Simulation summary

D03 Ta₃W by PBEsol (remark: doubtful: it includes the strain energy of another functional's geometry) => mixing energy relative to Ta and W in the Im3̄m structure -44.70 meV per atom